{"compound": "aqueous cleavage of the Ge-Ge bond of GeH3-GeH3 (a cluster model of germanium) by OH⁻ with N(CH3)4⁺", "system": "3 further explicit waters, etchant at 1 mol/L, its parts already together, direct path with no adduct", "method": "PBE0-D3(BJ)/SMD//B3LYP-D4", "remark": "this method missed its lab check; the change with temperature is unreliable; a structure keeps a stray imaginary mode; ωB97M-V's barriers for Ge and SiGe are far above those from measured etch rates", "lg(k/s⁻¹) per bond from Eyring theory at 80 °C and c(preassociated etchant) = 1 mol/L": -2.7}
{"compound": "a-HfAl2O5", "system": "reaction Hf-O + NH3 → Hf-NH2 + H-O of one molecule with one Hf-O bond, at one 2.12 Å bond picked as typical, with the attacked Hf bonded to 6 O, and the leaving O to 2 Al and 1 Hf at angles of 117° and 132° to the bond", "method": "r²SCAN+rVV10", "remark": "a learned potential made the glass; other bonds change too", "zero-point correction ΔE_ZPE for the intact molecule adjacent to the bond before reaction (vs. isolated molecule and pristine glass) [eV]": 0.20}
{"compound": "Ni/Ag(100), single adatom at a close-packed step", "method": "transition-state theory on r²SCAN+rVV10", "remark": "this method missed its lab check on barriers; the adatom is metastable, as it's lower once it enters or rearranges the surface; functionals disagree on its spin", "per-path rate constant for interlayer hopping down the step at 25 °C [s⁻¹]": 0.0059, "per-path rate constant for interlayer hopping down the step at 100 °C [s⁻¹]": 5.7, "per-path rate constant for interlayer hopping down the step at 250 °C [s⁻¹]": 15000, "per-path rate constant for interlayer hopping down the step at 400 °C [s⁻¹]": 1.1e+06}
{"compound": "GaN(10-10) with adsorbed NH2 (one per top Ga) and H (one per top N)", "system": "reaction N-H* + Ga(NMe2)3 → N-Ga(NMe2)2* + HNMe2 (first ligand exchange), 0.99 nm² cell", "method": "r²SCAN+rVV10", "zero-point vibrational energy (ZPVE) correction to the barrier height, measured from the adsorbed state [eV]": -0.12, "zero-point vibrational contribution to the energy of the activated complex, relative to the separated reactants [eV]": -0.09, "zero-point energy correction to the adsorption energy before reaction [eV]": 0.04, "zero-point correction to ΔE_rxn, from the separated reactants to the separated products [eV]": 0.04}
{"compound": "indium gallium oxide (amorphous, 2 In per 1 Ga)", "system": "O atom (neighbours In at 2.11 Å (which has 6 O), In at 2.13 Å (5 O), In at 2.23 Å (5 O), In at 2.25 Å (6 O)), defect-free, quenched sample 5, 1 eV broadening, energy scale calibrated to ZnO's measured peak", "method": "r²SCAN with half a core hole", "remark": "such values missed their lab check; a learned potential made the glass", "E_onset (O K-edge, σ = 0.25 Mb) [eV]": 531.53, "O K-edge absorption centroid position in the 528–548 eV window [eV]": 538.66, "energy of the 1st of 2 peaks in the oxygen K-edge X-ray absorption spectrum [eV]": 533.4, "O K-edge NEXAFS peak energy (2nd peak out of 2) [eV]": 539.6}
{"compound": "bare, unpassivated (001) surface of the C54 polymorph of TiSi2", "system": "C atom (bonded to O and Mo; one of 3 alike) of intact adsorbed Mo(CO)6, coverage 0.64 per nm²", "method": "RPBE ΔSCF on r²SCAN+rVV10 geometries", "remark": "its lab check passed, but had no case like this; the thin slab distorts; the surface is metastable, as it has a lower form; at best metastable, as a reacted form is lower", "binding energy of the C 1s photoemission line (zero at the Fermi level, calibrated using one measured line) [eV]": 285.90}
{"compound": "Ag GB diffusion in fcc Rh (along the Σ7 (321)[-111] symmetric tilt GB)", "method": "RPBE", "remark": "the same calculation in r2SCAN missed its lab check", "migration energy of the Ag–vacancy pair on Rh sites along [-111] [eV]": 1.18, "migration energy of the Ag–vacancy pair on Rh sites along [1-45] [eV]": 1.44}
{"compound": "interstitial oxygen in amorphous indium gallium oxide (In:Ga = 1:1)", "system": "mean over sites", "method": "DD-PBE0 + transition-state theory with r²SCAN prefactors", "remark": "a learned potential made the glass; not checked against measurements; it may sooner change its charge at most sites; a lower hop is often missed", "log10 of the O-O bond-switching rate per second to another O pair over the lowest barrier, charge 0, T = 100 °C": -4.6, "log10 of the O-O bond-switching rate per second to another O pair over the lowest barrier, charge 0, T = 250 °C": 0.4, "log10 of the O-O bond-switching rate per second to another O pair over the lowest barrier, charge 0, T = 400 °C": 3.2}
{"compound": "low quartz (silicon dioxide)", "system": "nearest-neighbor B_Si–Li_i pair, charge -1, spin 1/2, about C1 symmetry, nucleus: O with 2 Si at 1.60 to 1.70 Å, 1.7 Å from the atom with the most spin", "method": "r²SCAN on HSE06 geometries", "remark": "this charge is never the stable one", "electric quadrupole interaction constant eQV_zz/h of O-17 [MHz]": -4.21, "N↑ − N↓ in the atom's Voronoi cell [electrons]": 0.144}
{"compound": "monoclinic hafnia", "space_group": "P2_1/c", "system": "nearest-neighbor Si_Hf–Zr_Hf pair, charge -1, spin 1/2, about C1 symmetry, nucleus: O with 1 Si at 1.67 Å and 2 Hf at 2.11 to 2.19 Å, 1.67 Å from the atom with the most spin", "method": "HSE06", "¹⁷O A_iso [MHz]": -63.9, "anisotropic ¹⁷O hyperfine coupling constant b (A∥ = a + 2b) [MHz]": -8.68, "electric quadrupole interaction constant eQV_zz/h of O-17 [MHz]": -3.36, "quadrupole asymmetry parameter": 0.56, "N↑ − N↓ in the atom's Voronoi cell [electrons]": 0.053, "N_s↑ − N_s↓ in the atom's PAW sphere [electrons]": 0.007}
{"compound": "substitutional Al on the Si site near the interface of Si3N4 on the polar faces of Al0.25Ga0.75N", "system": "2.6 Å into the amorphous Si3N4 from interface 1, the metal face, (0001), of Al0.25Ga0.75N against Si3N4, at a site bonded to 4 N", "method": "HSE06", "remark": "one site in one model; a metastable level; involves a charge at which the stack's own anions bond to each other; the defect moves or rebonds away from this site; not converged with the cell's size; this method missed its lab check; includes rebonding", "offset ΔQ of the potential energy minima in the configuration coordinate diagram, +1/0 [amu^½ Å]": 8.6}
{"compound": "Ir (iridium)", "space_group": "Fm-3m", "system": "Rh diffusing by the vacancy mechanism, on Ir's site, paired with a vacancy of Ir", "method": "RPBE on r²SCAN geometries", "remark": "the same calculation in r2SCAN missed its lab check on differences between solutes", "intrinsic diffusion activation energy (equilibrium vacancies) [eV]": 3.91, "extrinsic diffusion activation energy (fixed vacancy concentration) [eV]": 2.43}
{"compound": "O dangling bond (backed by one Si) with Cl in place of the O near the interface of SiO2 on Si(110)", "system": "5.8 Å into the amorphous SiO2 from interface 1", "method": "HSE06", "remark": "one site in one model", "total spin magnetization in charge state 0 [μB]": 0.00, "d(Cl–Si), shortest bond of the Cl atom, q = 0 [Å]": 2.029, "IAO atomic charge of Cl for the defect in charge state 0 [e]": -0.29}
{"compound": "N vacancy with added H near the interface of Si3N4 on the polar faces of GaN", "system": "1.5 Å into the amorphous Si3N4 from interface 1, the Ga face, (0001), of GaN against Si3N4", "method": "TASK", "remark": "one site in one model; shallow levels aren't counted; the passivant doesn't stay bonded at the defect; the defect moves or rebonds away from this site", "equilibrium charge state with E_F = E_VBM of GaN [e]": 2, "stable charge state at the CBM of GaN [e]": 0.00}
{"compound": "wurtzite AlN", "space_group": "P63mc", "system": "Ti on Al's site next to interstitial H, net spin 0 μB at charge +2 and 1 μB at charge +1, in a metastable form at charge +1", "method": "HISS + one-dimensional multiphonon theory with HSE06 coupling", "remark": "one charge is never the lowest (negative U); the pair isn't bound at some charges; other routes probably dominate; depends on where the coupling is taken; such values missed their lab check badly, and real capture can be far faster", "direct MPE electron capture cross section at room temperature (initial charge +2) [cm²]": 7.2e-23}
{"compound": "bixbyite indium(III) oxide", "system": "nearest-neighbor Ga_In–Zn_In pair, charge 0, spin 1/2, on the In site with 6 O at a mean 2.18 Å and the In site with 6 O at a mean 2.19 Å, about C1 symmetry, nucleus: O with 1 Ga at 2.12 Å and 2 In at 2.21 to 2.31 Å, with the most spin", "method": "r²SCAN on HSE06 geometries", "remark": "a lower, rearranged state exists; in a test radical the isotropic part was over 25% off the all-electron value", "¹⁷O A_iso [MHz]": -91.1, "anisotropic ¹⁷O hyperfine coupling constant b (A∥ = a + 2b) [MHz]": -111}
{"compound": "monoclinic gallium(III) oxide", "system": "nearest-neighbor N_O–S_O pair, charge +1, on the O site with 3 Ga at 1.84 to 1.94 Å", "method": "r2SCAN", "remark": "such values missed their lab check, which had only other elements", "Ga 2p binding-energy shift from the defect-free crystal in the initial-state approximation (average of 2 atoms 2.3 Å from the defect center) [eV]": 0.53, "initial-state Ga 2p BE shift vs. pristine bulk (one atom, 2.5 Å from defect center) [eV]": 0.53, "Ga 2p binding-energy shift from the defect-free crystal in the initial-state approximation (average of 2 atoms 2.6 Å from the defect center) [eV]": 0.85, "initial-state Ga 2p BE shift vs. pristine bulk (one atom, 2.7 Å from defect center) [eV]": 0.74}
{"compound": "zinc-blende cadmium telluride", "space_group": "F-43m", "system": "point defect Re_Cd, net spin 1 μB at charge +2 and 0 μB at charge +1", "method": "r²SCAN + one-dimensional multiphonon theory with HSE06 coupling", "remark": "from an extrapolated curve; other routes probably dominate; such values missed their lab check badly, and real capture can be far faster", "direct multiphonon hole capture cross-section at room temperature, charge state +1 [cm²]": 1.3e-21}
{"compound": "the aqueous cleavage of the Si-N bond of Si(OH)3-N(CH3)2 (a cluster model of SiCN) by water (helped by H3PO4)", "system": "3 further explicit waters, etchant at 1 mol/L, associative path", "method": "ωB97M-V/C-PCM//B3LYP-D4", "remark": "this method missed its lab check; ωB97M-V's Si-N barriers are far below those from measured etch rates", "largest free energy barrier at 25 °C measured from the reactants or any preceding minimum [kJ mol⁻¹]": 20.3, "log10(k_Eyring/s⁻¹) per bond at 25 °C with 1 mol/L etchant": 9.2}
{"compound": "ordered Hf0.5Zr0.5O2", "space_group": "Pc", "system": "nearest-neighbor Ga_Hf–Ta_Hf pair, polar orthorhombic phase, Hf and Zr in alternate (001) planes, charge -1, spin 1/2, about C1 symmetry, nucleus: Hf with 7 O at 2.04 to 2.26 Å, 3.77 Å from the atom with the most spin", "method": "HSE06", "N↑ − N↓ in the atom's Voronoi cell [electrons]": 0.005, "d-projected spin magnetization within the atom's PAW sphere [electrons]": 0.004}
{"compound": "CdS (cadmium sulphide)", "space_group": "F-43m", "system": "in shear on (111) along [1-10], other stresses relaxed", "method": "r2SCAN", "min. phonon freq. (31.5% shear strain, small-supercell q-points, excl. Γ acoustic modes, imaginary if < 0) [THz]": 1.05}
{"compound": "the reaction CH2CCHNH2* → CH2CCHNH* + H* on Al/Cu-terminated θ-CuAl2(101)", "method": "harmonic transition-state theory on r²SCAN+rVV10//rev-vdW-DF2", "remark": "the same calculation in rev-vdW-DF2 missed its lab check on barriers", "decadic logarithm of the forward rate coefficient in s⁻¹ at 200 °C": 4.3, "decadic logarithm of the forward rate coefficient in s⁻¹ at 300 °C": 5.9, "decadic logarithm of the forward rate coefficient in s⁻¹ at 400 °C": 7.0, "base-10 logarithm of the per-site reverse rate constant in s⁻¹ at 300 °C and unit coverages": 1.3, "log10 of the reaction probability per incident gas molecule at 300 °C": 0.0}
{"compound": "clean (110) surface of GaAs", "system": "reaction SiH4(g) → SiH3* + H* (dissociative adsorption; SiH3 goes to the As atom and H to the Ga atom) at two top atoms that face each other across a trough (bare Ga and bare As), 1.35 nm² cell", "method": "transition-state theory on HSE06-D3(BJ)//r²SCAN+rVV10", "remark": "r2SCAN+rVV10 missed its lab check on barriers", "log10 of the rate in s⁻¹ per unoccupied site for gas-phase reactant at 1 Torr crossing the barrier at 400 °C": 1.5, "log10 of the rate in s⁻¹ per unoccupied site for gas-phase reactant at 1 Torr crossing the barrier at 550 °C": 1.6, "log10 of the rate in s⁻¹ per unoccupied site for gas-phase reactant at 1 Torr crossing the barrier at 700 °C": 1.7, "log10 of the rate constant in s⁻¹ from the adsorbed state at 400 °C": 7.6, "log10 of the rate constant in s⁻¹ from the adsorbed state at 550 °C": 8.2, "log10 of the rate constant in s⁻¹ from the adsorbed state at 700 °C": 8.6}
{"compound": "an O vacancy near the interface of Al2O3 on Al0.25Ga0.75N(0001)", "system": "1.7 Å into the amorphous Al2O3 from interface 2, the N face, (000-1), of Al0.25Ga0.75N against Al2O3, total charge +1, reaction: H in the O vacancy → the vacancy + H on a nearby anion", "method": "HSE06 + transition-state theory with a kT/h prefactor", "remark": "one path at one site in one model; a higher saddle may be missing; the products have a lower arrangement; not checked against measurements", "log10 of the ZPE-corrected reverse rate constant in s⁻¹ at 125 °C": 4.8, "log10 of the ZPE-corrected reverse rate constant in s⁻¹ at 400 °C": 8.3}
{"compound": "amorphous SiO2 (densified) containing one interstitial Rh atom", "system": "charge +3, mean over cells' lowest sites", "method": "r2SCAN", "remark": "this method missed its lab check; the glass is a bond-switching model", "nearest-neighbour distance from Rh [Å]": 1.96}
{"compound": "gaseous TeH(NEt2)", "system": "name: (diethylamido)hydridotellurium", "method": "ωB97M-V//ωB97X-D3(BJ)", "remark": "not checked against measurements; the ion is at best metastable", "AIE [eV]": 7.31}
{"compound": "4H-SiC(11-20) with 14.9 Br per nm² adsorbed onto the initially bare surface", "system": "1.07 nm² cell", "method": "r²SCAN+rVV10", "remark": "a rebuilt layer, which a real surface needn't reach; from a provisional projection", "mean ICOHP of the intact Si–C back bonds before modification, for surface Si bonded to 1 Br of the added atoms [eV]": -7.70, "mean ICOHP per intact Si–C back bond in the modified surface, surface Si carrying 1 added Br [eV]": -7.62}
{"compound": "rhombohedral LAO", "system": "nearest-neighbor Hf_Al–H_i pair, charge 0, C1 symmetry, local vibrational mode: the highest of 3 found about its light atoms, mainly a stretch of Hf-H", "method": "PBEsol at r²SCAN's lattice", "harmonic vibrational frequency [cm^-1]": 1595}
{"compound": "reaction Ni(PF3)* → Ni* + PF3* on Al-terminated NiAl(100)", "method": "harmonic transition-state theory on optB88-vdW//rev-vdW-DF2", "remark": "the same calculation in rev-vdW-DF2 missed its lab check on barriers; only an estimate, as no saddle converged", "decadic logarithm of the forward rate coefficient in s⁻¹ at 200 °C": 1.3, "decadic logarithm of the forward rate coefficient in s⁻¹ at 300 °C": 3.4, "decadic logarithm of the forward rate coefficient in s⁻¹ at 400 °C": 4.8, "base-10 logarithm of the per-site reverse rate constant in s⁻¹ at 300 °C and unit coverages": -2.9}
{"compound": "single interstitial Si atom in a-Zr41Si11N48", "system": "relaxed from the largest voids, mean over sites", "method": "RPBE on r²SCAN geometries", "remark": "not checked against measurements; a learned potential made the glass; the glass settled further at some sites", "solution energy with respect to elemental bulk Si [eV]": 0.52}
{"compound": "Si(111), with one OH on each top Si atom", "system": "ordered monolayer of the aminosilane C10H17NSi (O-H* + R-SiMe2(NMe2) → O-SiMe2R* + HNMe2, R = phenyl)", "method": "rev-vdW-DF2", "remark": "this kind of calculation missed its lab check; at one density or more, includes a rearrangement of the surface", "SAM packing density with the lowest energy per adsorbate (2.23 vs 2.61 vs 3.13) [molecules/nm²]": 2.23}
{"compound": "monoclinic ZrO2", "space_group": "P21/c", "system": "Nb on Zr's site next to Sc on Zr's site, charge -1, spin 1/2, about C1 symmetry, nucleus: Sc with 7 O at 2.07 to 2.32 Å, part of the defect, 3.87 Å from the atom with the most spin", "method": "HSE06", "N↑ − N↓ in the atom's Voronoi cell [electrons]": 0.004, "d-projected spin magnetization within the atom's PAW sphere [electrons]": 0.004}